compound, symmetry, case, method, remark, result
Ti3SiC2, P63/mmc, "interstitial O, another low site, O next to 3 Si and 2 Ti, 1.77 Å from the nearest ideal Si site", PBEsol on rescaled r²SCAN geometries, "not checked against measurements; the lowest interstitial has a host atom off its site, which may take a high barrier to reach", "E − E_min, E_min being r2SCAN's most stable O site (6 Ti neighbours, host C off its ideal sites), without zero-point correction -0.05 eV"
IrSi, "Pnma, No. 62", "interstitial fluorine, another low site, F next to 1 Si, 1.07 Å from the nearest ideal Si site", PBEsol on rescaled r²SCAN geometries, not checked against measurements, "energy above the r2SCAN most stable configuration, F neighboured by 1 Si and 1 Ir with host Si shifted from its lattice positions, ZPE not included 0.24 eV"
TiN, "Fm-3m, No. 225", "interstitial carbon, another low site, C takes a site of N and pushes that atom out, C next to 1 N, host N displaced off the lattice sites, 0.44 Å from the nearest ideal N site", PBEsol on rescaled r²SCAN geometries, not checked against measurements, "energy relative to r2SCAN's most stable site (C next to 1 N, host N displaced off the lattice sites), without zero-point energy 0.27 eV"
RuO₂, "P4₂/mnm, No. 136", "interstitial fluorine, another low site, F next to 2 Ru and 4 O, host O displaced off the lattice sites, 1.19 Å from the nearest ideal O site", RPBE on rescaled r²SCAN geometries, "not checked against measurements; run without spin, though r2SCAN would give the crystal moments", "ΔE without ZPE vs. the lowest-energy r2SCAN site (F next to 3 Ru and 4 O, host O off-lattice) -0.04 eV"